Computed values

crystal & case & theory & remark & result \\
\hline
unsupported (201) nanosheet comprising 8 cationic layers of antipolar Pbca-Hf0.5Zr0.5O2 & indexed using lattice parameters 10.0, 5.2 and 5.1 Å, alternating planes of hafnium and zirconium, uptake of 6 H2O per 75 Å² cell on each face & r2SCAN+rVV10 & not checked against measurements; some molecules are loosely bound and turn easily; sensitive to the arrangement of H & cation interlayer relaxation Δd_1,2 vs. bulk (counted from the higher-E_vac surface) -6.0 %; cation interlayer relaxation Δd_2,3 vs. bulk (counted from the higher-E_vac surface) 2.7 %; cation interlayer relaxation Δd_3,4 vs. bulk (counted from the higher-E_vac surface) -0.6 %; cation interlayer relaxation Δd_4,5 vs. bulk (counted from the higher-E_vac surface) 0.7 %; cation interlayer relaxation Δd_5,6 vs. bulk (counted from the higher-E_vac surface) -0.7 %; cation interlayer relaxation Δd_6,7 vs. bulk (counted from the higher-E_vac surface) 2.5 % \\
hafnon (hafnium orthosilicate) & N atom occupying an O lattice site complexed with a B atom occupying a Si lattice site, charge +3, spin 1/2, about C1 symmetry, nucleus: O with 1 N at 1.17 Å and 2 Hf at 2.43 to 2.59 Å, 1.17 Å from the atom with the most spin & r2SCAN on HSE06 geometries & - & CQ(¹⁷O) 7.36 MHz; net unpaired spin inside the atomic Voronoi polyhedron 0.228 electrons \\
WCl5(g) + 5 Zn(C2H5)2(g) = W(s) + 5 Zn(C2H5)Cl(g) + 5 C2H4(g) + (5/2) H2(g) & - & ωB97M(2) with measured sublimation enthalpies & the same calculation in ωB97M-V missed its lab check & reaction enthalpy at 298 K -0.87 eV \\
amorphous Si40C44H60 (SiC:H, [H] = 42 at.%) & reaction Si-C + CH3OH → Si-OCH3 + H-C of one molecule with one Si-C bond, bond with the minimum transition-state energy among those sampled & PBE0-D3(BJ) on r2SCAN+rVV10 geometries & barely checked against measurements; the glass is a bond-switching model; probably about 0.2 eV too low, to judge by coupled cluster on molecules; the attacked bond doesn't fully break & activation barrier ΔE‡ referenced to the molecule's most stable precursor state at the bond 1.46 eV \\
a 2-atom Co cluster on bare RuAl(110) & lowest form found, unreacted with the surface & r2SCAN+rVV10 & this method missed its lab check; the program warned about an electronic state; the slab's magnetism may be an artefact & Eb/n relative to isolated adatoms (positive = attractive) -0.03 eV; energy cost of splitting off one atom as an isolated adatom -0.05 eV; binding energy per atom relative to free atoms (positive = bound) 3.98 eV \\
third intermediate in the aqueous cleavage of the Si-O bond of Si(OH)2F-OH by H3PO4 with H3O⁺ & 3 further explicit waters, etchant at 1 mol/L, its parts already together, associative path; at this point: adduct & B3LYP-D4/C-PCM & - & Si–O_LG distance (LG: leaving group) 1.711 Å \\
NiAl (110) surface, bare before adsorption, with 13.0 × 10¹⁴ N atoms/cm² adsorbed & reaction NH3(g) → N(surface) + 3/2 H2(g), surface area of 0.92 nm² per cell & rev-vdW-DF2//r2SCAN+rVV10 & r2SCAN+rVV10 missed its lab check; a rebuilt layer, which a real surface needn't reach; its electronic state is in doubt; r2SCAN+rVV10's magnetism here may be an artefact & ΔEr averaged over coverage from 0 to this value 0.18 eV \\
a-HfO2/a-In2O3 stack & O atom (bonded to 3 In at 2.04 to 2.30 Å; 3.7 Å from the defect's centre; 4.1 Å into the amorphous In2O3 from the interface) at an O vacancy with 2 N in place of 2 O beside it (charge +3; spin moment 1 μB; 1.0 Å into the amorphous In2O3 from the interface) in a stack & PBEsol ΔSCF on HSE06 geometries & atoms' shifts narrowly missed their lab check; one small model of the interface; the mean of any spin-split line; includes a wider rearrangement of the stack; an unsure alignment; atoms move off their sites; the defect has rebonded away from its first site & O 1s CLS vs. mean BE inside defect-free a-In2O3 0.19 eV \\
cubic cerium(IV) oxide & interstitial Fe atom & r2SCAN with HSE06 band edges & a lower state may be missing; less sure for a partly filled d or f shell; r2SCAN misplaces the host's 4f levels; the host's gap may be too narrow & (+4/+3) CTL above the VBM 0.93 eV; (+4/+3) CTL below the CBM 2.70 eV; (+3/+2) CTL above the VBM 1.41 eV; (+3/+2) CTL below the CBM 2.22 eV; (+2/+1) CTL above the VBM 1.92 eV; (+2/+1) CTL below the CBM 1.70 eV \\
surface reaction NH3(ads) → NH2(ads) + H(ads) on Cp-covered Ir(111) (1.9 Cp nm⁻²) & in-plane cell area 1.61 nm² & r2SCAN+rVV10//rev-vdW-DF2 & the same calculation in rev-vdW-DF2 missed its lab check on clean surfaces' barriers; the layer rearranges into a lower form than its reference; the layer has a lower arrangement that the search missed & activation energy of the reverse reaction from the separately adsorbed products 1.05 eV \\
a 2-atom Cu cluster on bare monoclinic WO3(001) & lowest heaped or upright form & r2SCAN+rVV10 & - & d_min(Cu-Cu) in the cluster 2.19 Å; nearest-neighbor distance to a surface O atom 1.81 Å; net Bader charge of the cluster 0.48 e; sum of the Hirshfeld spin moments of the cluster atoms 0.6 Bohr magnetons; E_adh, frozen free-cluster reference (positive = bound) 1.76 eV \\
SiF2I2/MoSi2(110) (tetragonal phase, Mo/Si-terminated) & - & optB88-vdW//rev-vdW-DF2 & the same calculation in rev-vdW-DF2 missed its lab check & binding energy to the surface (negative if bound) -2.19 eV; reaction energy of formation from gaseous HF, SiH4, HI and H2 -6.09 eV \\